Calculated properties

thermal ALD of ZrSi2 on ZrSi2(021) with Si termination (lattice axes c < a < b), ZrF4 then SiH4 then H2, doses: 10 Pa for 2 s then 100 Pa for 10 s then 100 Pa for 10 s, with 5 s purges by a mean-field microkinetic model on r²SCAN+rVV10//rev-vdW-DF2 (worse than guessing on published processes) (remark: this model missed its lab check; some by-products' volatility is assumed) => lowest temperature of the ALD window (scanned from 50 to 400 °C) 325 °C, highest temperature of the ALD window (scanned from 50 to 400 °C) 400 °C
thermal ALD of nickel on Ni(111) from nickelocene, then NH3, then H2, doses: 10 Pa for 2 s then 100 Pa for 10 s then 100 Pa for 10 s, with 5 s purges by a mean-field microkinetic model on r²SCAN+rVV10//rev-vdW-DF2 (worse than guessing on published processes) (remark: this model missed its lab check; the model has no sink for the precursor's carbon, so any that stays limits growth; the window has gaps) => lowest temperature of the ALD window (scanned from 50 to 400 °C) 75 °C
Pt deposition on an Pt(111) substrate by thermal ALD with sequential exposures to PtF6 and then CH3OH, doses: 10 Pa for 2 s then 100 Pa for 10 s, with 5 s purges by a mean-field microkinetic model on r²SCAN+rVV10//rev-vdW-DF2 (worse than guessing on published processes) (remark: this model missed its lab check; depends on steps whose barriers are unknown; near this end, the cycles swing, perhaps falsely, and their mean is taken) => lowest temperature of the ALD window (scanned from 50 to 400 °C) 150 °C
thermal ALD of Mo on Mo(321) from Mo(PhEt)2, then O3, doses: 10 Pa for 2 s then 100 Pa for 10 s, with 5 s purges, PhEt: ethylbenzene by a mean-field microkinetic model on rev-vdW-DF2 (worse than guessing on published processes) (remark: this model missed its lab check; the growth of metal is probably false, as such processes give oxides; every site acts as a step edge in the model; the precursor already loosens a ligand as it lands; the model has no sink for the precursor's carbon, so any that stays limits growth; saturation is unsure, as dense layers rebuild the surface; rests on which adsorbates are assumed to crowd each other; the precursor may go on decomposing, so the real window may end far lower; the film may be impure; by-products leave only because the model's crowding weakens their binding; near this end, the lack of growth may be false, as a ligand can't leave in the model) => lowest temperature of the ALD window (scanned from 50 to 400 °C) 350 °C
W(C6H6)2 + O2 + H2 thermal ALD of W on an W(110) substrate, reactants dosed in the order listed, doses: 10 Pa for 2 s then 100 Pa for 10 s then 100 Pa for 10 s, with 5 s purges by a mean-field microkinetic model on optB88-vdW//rev-vdW-DF2 (worse than guessing on published processes) (remark: this model missed its lab check; the model has no sink for the precursor's carbon, so any that stays limits growth; saturation is unsure, as dense layers rebuild the surface) => lowest temperature of the ALD window (scanned from 50 to 400 °C) 325 °C
thermal ALD of copper on Cu(111) from Cu(acac)(P(CH3)3) then SiH(CH3)3, doses: 10 Pa for 2 s then 100 Pa for 10 s, with 5 s purges, acac: acetylacetonate by a mean-field microkinetic model on optB88-vdW//rev-vdW-DF2 (worse than guessing on published processes) (remark: this model missed its lab check; the model has no sink for the precursor's carbon, so any that stays limits growth; near this end, growth that counts as self-limited may still rise with the dose) => lowest temperature of the ALD window (scanned from 50 to 400 °C) 250 °C
thermal ALD of Ru on Ru(10-11) from Ru(dmbd)(CO)3, then O2, doses: 10 Pa for 2 s then 100 Pa for 10 s, with 5 s purges, dmbd: 2,3-dimethylbutadiene by a mean-field microkinetic model on rev-vdW-DF2 (worse than guessing on published processes) (remark: this model missed its lab check; the precursor already loosens a ligand as it lands; the model has no sink for the precursor's carbon, so any that stays limits growth; saturation is unsure, as dense layers rebuild the surface; rests on which adsorbates are assumed to crowd each other; the precursor may go on decomposing, so the real window may end far lower; the film may be impure) => lowest temperature of the ALD window (scanned from 50 to 400 °C) 225 °C
thermal ALD of Ir on Ir(111) using sequential pulses of CpIr(cod), O3 and H2, doses: 10 Pa for 2 s then 100 Pa for 10 s then 100 Pa for 10 s, with 5 s purges, cod: 1,5-cyclooctadiene by a mean-field microkinetic model on optB88-vdW//rev-vdW-DF2 (worse than guessing on published processes) (remark: this model missed its lab check; the model has no sink for the precursor's carbon, so any that stays limits growth) => lowest temperature of the ALD window (scanned from 50 to 400 °C) 275 °C
three-step RhCp(CO)2/O2/H2 thermal ALD process for Rh on Rh(211), doses: 10 Pa for 2 s then 100 Pa for 10 s then 100 Pa for 10 s, with 5 s purges by a mean-field microkinetic model on optB88-vdW//rev-vdW-DF2 (worse than guessing on published processes) (remark: this model missed its lab check; every site acts as a step edge in the model; the precursor already loosens a ligand as it lands; the model has no sink for the precursor's carbon, so any that stays limits growth; saturation is unsure, as dense layers rebuild the surface) => lowest temperature of the ALD window (scanned from 50 to 400 °C) 175 °C